MoTaSnS₆ in P3m1 (pressure: 4.5 GPa) was studied in LDA, where its calculated band gap equals 0.00 eV.

Ni₂Mn₃Cr in Amm2 (pressure: 8 GPa) was studied in GGA-PBEsol, where its volume equals 10.1 Å³/atom.

Ni₄Pd₄Fe in C2/m (under biaxial strain of +1% in the (100) plane) was studied in SevenNet-l3i5 (machine-learned potential), where its volume equals 13.2 Å³/atom.

Within GGA-PBEsol, In₄GaP₄Bi in R3m (under biaxial strain of -1% in the (0001) plane) is found to have a density of states within about 0.2 eV of the Fermi level of 0.165 states/eV per atom, an energy relative to the unstrained cell of 1.589 meV/atom and a mean in-plane stress, positive in tension of -1.023 GPa.

Within GGA-PBEsol, Pd₃Fe₈Co in P2/m is found to have a mean distance from the Pd site to its 12 nearest neighbours of 2.588 Å.

Within AM05, Sn₂YLaSb₂O₁₂ in P31m is found to have a calculated smallest direct gap of 2.220 eV.

Within r²SCAN, Be₃Mg₄S₆Se in R3m is found to have a density of 2.417 g/cm³, a mean distance to the nearest neighbour of 2.260 Å, a lattice constant a of 3.777 Å, a lattice constant c of 65.97 Å and a mean distance from the Mg site to its 4 nearest neighbours of 2.397 Å.

Within r²SCAN, Ni₄CoY₂Si₃ in P-4m2 (constrained to the Y₂CoNi₄Ge₃ lattice) (remark: doubtful) is found to have a net moment of 0.24 μB/atom.

Within r²SCAN, D019 SnTi₃ in P6₃/mmc (under biaxial strain of -2% in the (0001) plane) (remark: doubtful: the average over energy may be far from the value at the Fermi level itself, and can even change the other way) is found to have a density of states within about 0.2 eV of the Fermi level of 1.022 states/eV per atom.

Within HSE06+D3, VS₂H in R3m (uniaxial [1-100] strain of +3%) is found to have a calculated band gap of 1.63 eV.

Within HLE17, boron phosphide (BP) in P6₃/mmc is found to have a hole mass (harmonic mean over directions) of 0.526 m_e.

Within SevenNet-0 (machine-learned potential), Ga₂ZnY₉ in Cmmm is found to have a volume of 28.2 Å³/atom.